Calculated properties

Calculations on VFeCoRh (space group Pmmm) with SevenNet-l3i5 (machine-learned potential) yield a volume per atom of 12.2 Å^3/atom. With r²SCAN+rVV10, we obtain for CrBiTe2 (space group R-3m) (remark: doubtful: it includes the strain energy of another functional's geometry) an E_form of -0.24 eV/atom. Calculations on Pb2ZnSn3S6 (space group C2/m) with DFT-PBEsol yield a calculated bandgap energy of 0.22 eV. With PET-OMAD-S (machine-learned potential), we obtain for TaSnSi6C4Ge4 (space group Amm2) an E_form of 0.30 eV/atom. Calculations on MoFe2Pt3 (space group P4/mmm) (-1.6% biaxial strain in the (001) plane) with DFT-PBEsol yield a strain perpendicular to the (001) plane of 1.536 %. With MACE-MPA-0 (machine-learned potential), we obtain for PuAl3 (space group Pm-3m) (+4.5% biaxial strain in the (001) plane) a volume per atom of 20.7 Å^3/atom. With PET-OMat-S (machine-learned potential), we obtain for TiRu5CoAl5 (space group I-4m2) a lowest optical-branch frequency at the BZ center (negative for an imaginary mode) of 121.0 cm^-1. Calculations on Ag3Mg2F7 (space group I4/mmm) (at 16 GPa) with DFT-HSE06 yield an optical absorption threshold at 10 per micron of 6.663 eV, a reflectivity R(λ = 589 nm) of 5.007 %, an index of refraction n for 589 nm light of 1.577, an absorption index k at 589 nm of 0.000, an index of refraction n for 193 nm light of 1.728 and an absorption index k at 193 nm of 0.133. Calculations on Co4Ni (space group Immm) with DFT-r2SCAN yield a near-Fermi-level density of states (DOS, window half-width ≈ 0.2 eV) of 0.875 states/eV per atom, a spin polarization around the Fermi energy of -69.74 % and a maximum local spin moment of 1.918 μB. With DFT-PBEsol, we obtain for Mg3TeSe2 (space group Immm) a directionally averaged hole effective mass (harmonic mean) of 0.453 mₑ. With DFT-r2SCAN, we obtain for Fe4Pt2Au3 (space group Imm2) a near-Fermi-level density of states (DOS, window half-width ≈ 0.2 eV) of 0.606 states/eV per atom, a spin polarization around the Fermi energy of -64.65 % and a maximum local spin moment of 3.266 μB. With HSE06+D3, we obtain for C4H8N2S2 (space group C2/c) a calculated minimum direct band gap of 5.215 eV. Calculations on a nanosheet of WReO6 with DFT-r2SCAN yield a near-Fermi-level density of states (DOS, window half-width ≈ 0.2 eV) of 0.279 states/eV per atom. Calculations on Sc4TeSe5 (space group C2) (+3.6% uniaxial strain along [100], other dimensions held) with DFT-r2SCAN yield a directionally averaged hole effective mass (harmonic mean) of 0.395 mₑ, an elastic strain energy of 9.900 meV/atom and an axial stress under uniaxial loading (tensile positive) of 3.505 GPa. Calculations on Pd2GaS3 (space group Cm) with DFT-r2SCAN yield an E_form of -0.51 eV/atom. With DFT-PBEsol, we obtain for Mo5Ag3 (space group C2/m) an E_form of 0.50 eV/atom.